First-principles data

orthorhombic Li$_{3}$Zr$_{3}$PdPt$_{2}$Ga$_{3}$ [Imm2]; optB88-vdW (remark: doubtful: it includes the strain energy of another functional's geometry); E$_{mix}$ (ref. LiZrPtGa and LiZrPdGa, both F$\bar{4}$3m): 0.182 meV/atom